{"formula": "PrVO4", "sg": "P21/c", "xc": "r2SCAN shifted to the HSE06 gap", "refractive index along the b axis at 589 nm": 2.06, "principal refractive index at 589 nm (axis nearly normal to the ab plane)": 2.07, "refractive index for 589 nm light polarised at an angle of 3° to the a-axis": 2.20}
{"formula": "CH3CoNa3O7P2", "sg": "P21/m", "xc": "r2SCAN+rVV10 shifted to the HSE06 gap", "refractive index for 589 nm light polarised at an angle of 11° to the a-axis": 1.55, "index of refraction at 589 nm for light polarized 17° from the c-axis": 1.55, "refractive index along the b axis at 589 nm": 1.58}
{"formula": "BaAg2SnSeS3", "sg": "P1", "xc": "r2SCAN+rVV10 shifted to the HSE06 gap", "refractive index for 589 nm light polarised at an angle of 47° to the a-axis": 2.57, "index of refraction at 40° to the b-axis for a wavelength of 589 nm": 2.79, "index of refraction at 589 nm for light polarized 44° from the c-axis": 2.82}
{"formula": "CaGeSe2", "sg": "Pmn21", "xc": "r2SCAN+rVV10 shifted to the HSE06 gap", "index of refraction along a at a wavelength of 589 nm": 4.50, "refractive index along the b axis at 589 nm": 3.51, "index of refraction for c-polarized light (589 nm)": 3.89}
{"formula": "FeCs4O4", "sg": "P21/c", "xc": "r2SCAN+U shifted to the HSE06 gap", "index of refraction at 589 nm for light polarized 20° from the c-axis": 1.90, "refractive index along the b axis at 589 nm": 2.04, "refractive index for 589 nm light polarised at an angle of 11° to the a-axis": 2.05}
{"formula": "CsSb2F7", "sg": "C2/c", "xc": "r2SCAN shifted to the HSE06 gap", "index of refraction at 589 nm for light polarized 38° from the c-axis": 1.60, "refractive index along the b axis at 589 nm": 1.65, "refractive index for 589 nm light polarised at an angle of 37° to the a-axis": 1.67}
{"formula": "Li2ZnC2O6", "sg": "R-3", "xc": "r2SCAN shifted to the HSE06 gap", "index of refraction at 589 nm for light polarized perpendicular to the c-axis": 1.75, "index of refraction for c-polarized light (589 nm)": 1.56}
{"formula": "C15H12ClF2N3O3", "sg": "P-1", "xc": "r2SCAN+rVV10 shifted to the HSE06 gap", "refractive index for 589 nm light polarised at an angle of 41° to the a-axis": 1.57, "index of refraction at 589 nm for light polarized 26° from the c-axis": 2.09, "index of refraction at 46° to the b-axis for a wavelength of 589 nm": 2.26}
{"formula": "Co2YRbCl8", "sg": "C2/m", "xc": "r2SCAN+U+rVV10 shifted to the HSE06 gap", "refractive index along the b axis at 589 nm": 1.71, "refractive index for 589 nm light polarised at an angle of 27° to the a-axis": 1.71, "index of refraction at 589 nm for light polarized 17° from the c-axis": 1.75}
{"formula": "GaBiCs2Br6", "sg": "I4/m", "xc": "r2SCAN+rVV10 shifted to the HSE06 gap", "index of refraction at 589 nm for light polarized perpendicular to the c-axis": 2.95, "index of refraction for c-polarized light (589 nm)": 3.06}
{"formula": "Bi4Pd4Hf3", "sg": "I-42m", "xc": "r2SCAN shifted to the HSE06 gap", "index of refraction at 589 nm for light polarized perpendicular to the c-axis": 5.14, "index of refraction for c-polarized light (589 nm)": 4.99}
{"formula": "C18H17Cl2NO5", "sg": "P1", "xc": "r2SCAN+rVV10 shifted to the HSE06 gap", "refractive index for 589 nm light polarised at an angle of 50° to the a-axis": 1.67, "refractive index for 589 nm light polarised at an angle of 49° to the a-axis": 1.78, "index of refraction at 34° to the b-axis for a wavelength of 589 nm": 1.92}
{"formula": "PaGaInCl6", "sg": "P-31c", "xc": "r2SCAN+rVV10 shifted to the HSE06 gap", "index of refraction at 589 nm for light polarized perpendicular to the c-axis": 1.87, "index of refraction for c-polarized light (589 nm)": 1.81}
{"formula": "Bi3Sr5H", "sg": "I4/mcm", "xc": "r2SCAN+rVV10 shifted to the HSE06 gap", "index of refraction at 589 nm for light polarized perpendicular to the c-axis": 3.75, "index of refraction for c-polarized light (589 nm)": 4.09}
{"formula": "C4H4ILiO5", "sg": "P21/c", "xc": "r2SCAN+rVV10 shifted to the HSE06 gap", "refractive index for 589 nm light polarised at an angle of 30° to the a-axis": 1.63, "index of refraction at 589 nm for light polarized 12° from the c-axis": 1.83, "refractive index along the b axis at 589 nm": 1.93}
{"formula": "Bi2Mg2Ba", "sg": "I4/mmm", "xc": "r2SCAN+rVV10 shifted to the HSE06 gap", "index of refraction at 589 nm for light polarized perpendicular to the c-axis": 4.14, "index of refraction for c-polarized light (589 nm)": 6.59}